DFT results

moganite (SiO2); HSE06; calculated VBM–CBM gap: 7.77 eV [expt.: SiO2 (amorphous, fused silica): band gap = 9.0 eV (298 K)]